Task: estimate the PBE0@PBE result for a two-dimensional crystal of Pt$_3$S$_2$Te$_2$Se$_2$.
Answer: theoretical smallest direct gap 1.977 eV

Q: What does SCAN give for rhombohedral Ba$_2$AuO$_2$Br (space group R$\bar{3}$m)?
A: The theoretical smallest direct gap is 2.530 eV.

Task: estimate the TM result for orthorhombic In$_4$B$_3$P$_7$ (space group Imm2) (P = 12 GPa) (remark: doubtful: the gap is so narrow that the bands may be crossed or inverted).
Answer: theoretical smallest direct gap 0.339 eV

Task: estimate the sX-LDA result for Bi3SbO2S4 (space group Cm) (at 3 GPa).
Answer: theoretical smallest direct gap 1.503 eV

Task: estimate the BLYP+D3(BJ) result for Ba4Zn2PNAs2 (space group Pm) (-1% biaxial strain in the (001) plane).
Answer: theoretical smallest direct gap 0.638 eV

Task: estimate the HSE06 result for orthorhombic YScGaN$_3$ (space group Imm2) (P = 10 GPa).
Answer: theoretical smallest direct gap 2.702 eV

Q: What does GW (G0W0@r2SCAN) give for monoclinic RuO$_4$ (ruthenium tetroxide) (space group C2/c) ((001) in-plane biaxial strain of +2%)?
A: The theoretical smallest direct gap is 5.016 eV.

Task: estimate the DSH result for 9R-zinc sulfide.
Answer: theoretical smallest direct gap 3.936 eV
In experiments on ZnS (zincblende, F-43m), the band gap is 3.68 eV (300 K).